Calculated properties

According to PBE+D3(BJ), phosphorus incorporated on the sulfur sublattice (P_S) (site 2 of 2) in Hf3S2Se3Te (P3m1, No. 156) (1 in 8) has a cell parameter a of 3.690 Å, a lattice parameter c of 18.08 Å, an avg. dopant–NN distance (3 neighbors) of 2.554 Å and a ΔV/V (per-atom volumes) of -1.012 %.

According to DFT (LDA), ordered HgS0.5Te0.5 (P3m1, No. 156) has a cell parameter a of 4.338 Å, a lattice parameter c of 7.148 Å, a D_calc of 7.995 g/cm^3, a mean nearest-neighbor separation of 2.594 Å and an average distance d_avg from S to the 4 nearest atoms of 2.581 Å.